r2SCAN+rVV10 gives the etch step (*O)3SiF + HF(g) → (*O)2SiF2 + *OH (HF breaking the Si-O back bond; once the site has reacted with 1 HF) on bare α-quartz SiO2(0001) closed by siloxane bridges (1.44 nm² cell) a μ⊥(TS) − μ⊥(initial surface) per cell, positive toward the vacuum of 0.04 e Å and a shift in the cell's outward dipole moment in the adsorbed-product state, referenced to the surface before the step of 0.04 e Å.